First-principles data

formula  space group  system  functional  remark  result
CNH* → CN* + H* on Si-terminated HfSi(210) (b < c < a)  -  -  rev-vdW-DF2  this method missed its lab check  activation barrier relative to the adsorbed reactant 1.00 eV
amorphous Ga-Zn mixed oxide with a molar Ga-to-Zn ratio of 1:2  -  O atom (neighbours Ga at 1.85 Å (which has 4 O), Ga at 1.90 Å (4 O), Zn at 1.94 Å (4 O); 2.88 Å from the defect) at an O vacancy (charge +2; the missing O was bonded to 1 Ga and 3 Zn; nearest metals Zn at 2.1 Å, Ga at 2.3 Å, Zn at 2.5 Å, Zn at 2.7 Å and Zn at 2.9 Å)  HSE06 on r2SCAN geometries  such values missed their lab check; a learned potential made the glass; includes a lasting rearrangement of the glass  C_Q (e²qQ/h) of ¹⁷O 6.42 MHz; EFG tensor asymmetry 0.69
vanadium nitride VN  Fm-3m, No. 225  cleavage along the (110) plane, cleavage across an interplanar gap of 1.45 Å, exposing V and N atoms on each side  r²SCAN  in r2SCAN the structure is unstable, or nearly so, even before it's strained; r2SCAN probably overstates the clean faces' magnetism  rigid decohesion energy at an opening of 1.05 Å 3.479 J/m^2; rigid decohesion energy at an opening of 1.4 Å 4.275 J/m^2; rigid decohesion energy at an opening of 1.9 Å 4.955 J/m^2; rigid decohesion energy at an opening of 2.6 Å 5.433 J/m^2; rigid decohesion energy at an opening of 3.6 Å 5.705 J/m^2; rigid separation energy in the large-separation limit 5.810 J/m^2
amorphous In-Zn oxide (In:Zn = 1:2)  -  O atom (bonded to 2 In and 2 Zn; 3.46 Å from the defect) at interstitial H (charge +1; as a hydroxyl; nearest metals Zn at 2.3 Å, Zn at 2.4 Å, Zn at 2.6 Å, Zn at 2.6 Å and Zn at 2.6 Å)  LAK on r2SCAN geometries  such values missed their lab check; a learned potential made the glass; the sign means little, as η is near 1  C_Q (e²qQ/h) of ¹⁷O -1.84 MHz